Calculated properties

DFT (PBEsol) run on hcp Ag (No. 194), +1% (0001) biaxial strain, out-of-plane dimension fixed finished: electron-phonon resistivity at 300 K = 2.2 μΩ cm [experiment: unstrained Ag (Fm-3m): resistivity = 1.59 μΩ cm (DC)]
DFT (r2SCAN) run on WMoN (R3m) finished: electron-phonon resistivity at 300 K = 34.9 μΩ cm